Computed values

compound; system; method; remark; result
formation of [VO(C6H5O2)(OH)2] and H2O from [VO(OH)3] and C6H6O2 in aqueous solution; ligand, in any protonation state: catecholate; PBE0-D3(BJ)/SMD//B3LYP-D4 with no outer waters; not checked against measurements, and ωB97M-V/SMD's mean absolute error on binding constants is 8.1 log units; log K at 25 °C -1.4
SiH2Cl(ads) → SiH2(ads) + Cl(ads) on Si-terminated C54-phase TiSi2(111); -; RPBE//rev-vdW-DF2; -; transition-state energy relative to the adsorbed reactant 0.09 eV